r2SCAN-L gives CoPd5 [Cmmm] (at 2.5 GPa) a mean density of states in a window of roughly ±0.2 eV centred on EF of 1.221 states/eV per atom, a degree of spin polarisation around EF of -54.97 % and a maximum atom-resolved spin moment of 2.160 μB.

r2SCAN predicts that Lu4Sb2BiAs [R-3m] (R-3m ordering, 40% unlike pairs) has a lattice parameter a of 4.228 Å, a lattice parameter c of 41.92 Å, a calculated density of 9.421 g cm⁻³ and a ⟨dNN⟩ of 2.973 Å.

MACE-MPA-0 (machine-learned potential) gives Y2Ni3TlGe4 [P-4m2] a formation energy of -0.48 eV/atom.

HSEsol predicts that Li2MgCoN2 [R3m] (remark: not the ground state; doubtful) has a computed Eg of 0.94 eV.

PBEsol gives ordered Ta3Al0.5Ga0.5 [P-4m2] a V/N of 17.0 Å3/atom.

HSE06+D3 gives C10H15N3S8 [P1] a computed lowest direct bandgap of 2.608 eV.

EAM (force field) gives Ti2W5 [Fmmm] ((001) plane strained biaxially by -2.25%) a V/N of 15.9 Å3/atom.

PBEsol predicts that Lu2MnIr4As3 [P-4m2] (remark: not the ground state) has a magnetic moment of 0.18 μB per atom.

LDA gives RhNi4 [I4/mmm] a mean density of states in a window of roughly ±0.2 eV centred on EF of 1.741 states/eV per atom, a degree of spin polarisation around EF of -42.84 %, a maximum atom-resolved spin moment of 0.637 μB and an atomic orbital magnetic moment (most magnetic element) of 0.048 μB.

r2SCAN+D3(BJ) gives C10H6Cl2N2S2 [P-1] (remark: doubtful: two programs disagree under rVV10) a lattice parameter a of 6.220 Å.

r2SCAN+SOC gives SrCu2PbSb2 [P-3m1] a mean density of states in a window of roughly ±0.2 eV centred on EF of 0.180 states/eV per atom.

r2SCAN+SOC predicts that CrSn4C5 [P3m1] has a computed Eg of 0.00 eV.